At the GGA-PBE level, fluorite-type CoSi2 (Fm-3m, no. 225) shows an electronic DOS in a window of about ±0.2 eV centered on the Fermi energy of 0.350 states/eV per atom, a mean magnitude of the group velocity on the Fermi surface of 7.363 10⁵ m/s, a G_H of 66.19 GPa, a Hill-averaged Young's modulus of 176.8 GPa, a c11 of 238.0 GPa and a c12 of 149.5 GPa. When it is measured, the Young's modulus is 160 GPa, the C11 is 225 GPa (single crystal, 298 K, ultrasonic) and the C12 is 138 GPa (single crystal, 298 K, ultrasonic).
At the GGA-PBEsol level, InAuO (Cmme, no. 67) (remark: doubtful) shows an electronic DOS in a window of about ±0.2 eV centered on the Fermi energy of 0.089 states/eV per atom.
According to rev-vdW-DF2, Bi2AuAlSe5 (P3m1, no. 156) (remark: doubtful) has an electronic DOS in a window of about ±0.2 eV centered on the Fermi energy of 0.164 states/eV per atom.
According to rev-vdW-DF2, SnWTe4 (P-6m2, no. 187) (+3% biaxial (0001) strain at constant perpendicular cell length) has an electronic DOS in a window of about ±0.2 eV centered on the Fermi energy of 0.401 states/eV per atom and an average in-plane stress (tensile positive) of 2.807 GPa.